Simulation summary

bare monoclinic-phase HfO2 (-111) substrate, surface Hf atom (bonded to 6 O, and to O of the adsorbate; 1.4 Å below the adsorbate-free surface's top heavy atom) beside adsorbed atomic O, at a coverage of 0.76/nm² by r²SCAN ΔSCF on r²SCAN+rVV10 geometries (remark: its lab check passed, but had no case like this; less sure for a transition metal in a compound) → core-level Hf 4f7/2 binding-energy shift (relative to the substrate's own line) 0.29 eV, initial-state part of the Hf 4f7/2 shift (relative to the substrate's own line) 0.16 eV, final-state (screening) part of the Hf 4f7/2 shift (relative to the substrate's own line) 0.13 eV